Computed values

C (Fd-3m), S on C's site next to S on C's site, charge -1, spin 1/2, about Cs symmetry, nucleus: S with 5 C at 1.79 to 1.92 Å and 1 S at 2.35 Å, part of the defect, 2.35 Å from the atom with the most spin by PBEsol on HSE06 geometries (remark: the isotropic part lacks core polarization) => isotropic ³³S hyperfine coupling a 95.2 MHz, axial ³³S hyperfine coupling b (A∥ = a + 2b) 2.73 MHz
beta-Ga2O3, N-S pair (N_O–S_O), charge 0, spin 1/2, on the O site with 3 Ga at a mean 1.91 Å and the O site with 3 Ga at a mean 1.87 Å, about C1 symmetry, nucleus: S with 3 Ga at 2.19 to 2.28 Å, part of the defect, 3.21 Å from the atom with the most spin by PBEsol on HSE06 geometries (remark: this charge is never the stable one; the isotropic part lacks core polarization) => isotropic ³³S hyperfine coupling a -0.43 MHz, axial ³³S hyperfine coupling b (A∥ = a + 2b) 4.57 MHz
low quartz (SiO2), Hf-S pair (Hf_Si–S_O), charge -1, spin 1/2, about C1 symmetry, nucleus: S with 1 Si at 2.06 Å and 1 Hf at 2.42 Å, part of the defect, 2.42 Å from the atom with the most spin by HSE06 hybrid DFT (remark: this charge is never the stable one; the isotropic part lacks core polarization) => isotropic ³³S hyperfine coupling a 11.2 MHz, axial ³³S hyperfine coupling b (A∥ = a + 2b) 13.1 MHz
4H-SiC, Si-site S (S_Si), 4H polytype, charge -1, spin 1/2, on the quasi-cubic site of Si, about Cs symmetry, nucleus: S with 3 C at 1.87 to 1.92 Å, part of the defect, 1.91 Å from the atom with the most spin by r2SCAN on HSE06 geometries (remark: the isotropic part lacks core polarization) => isotropic ³³S hyperfine coupling a 682 MHz, axial ³³S hyperfine coupling b (A∥ = a + 2b) 10.7 MHz
zinc-blende InP (F-43m), O on P's site next to S on P's site, charge +1, spin 1/2, about Cs symmetry, nucleus: S with 4 In at 2.63 to 2.72 Å, part of the defect, 2.72 Å from the atom with the most spin by HSE06 hybrid DFT (remark: this charge is never the stable one; the isotropic part lacks core polarization) => isotropic ³³S hyperfine coupling a 18.6 MHz, axial ³³S hyperfine coupling b (A∥ = a + 2b) 1.98 MHz
monoclinic HfO2 (P2_1/c, No. 14), S-S pair (S_O–S_O), charge -1, spin 1/2, on the O site with 3 Hf at a mean 2.08 Å and the O site with 3 Hf at a mean 2.08 Å, about C1 symmetry, nucleus: S with 4 Hf at 2.40 to 3.09 Å and 1 O at 2.72 Å, part of the defect, 2.41 Å from the atom with the most spin by r2SCAN on HSE06 geometries (remark: the isotropic part lacks core polarization) => isotropic ³³S hyperfine coupling a 2.88 MHz, axial ³³S hyperfine coupling b (A∥ = a + 2b) -0.29 MHz
wurtzite AlN (P6_3mc, No. 186), S-Zr pair (S_N–Zr_Al), charge -1, spin 1/2, about C1 symmetry, nucleus: S with 3 Al at 2.18 to 2.19 Å and 1 Zr at 2.42 Å, part of the defect, 2.42 Å from the atom with the most spin by HSE06 hybrid DFT (remark: the ground state is unsure; the isotropic part lacks core polarization) => isotropic ³³S hyperfine coupling a -10.7 MHz, axial ³³S hyperfine coupling b (A∥ = a + 2b) -0.34 MHz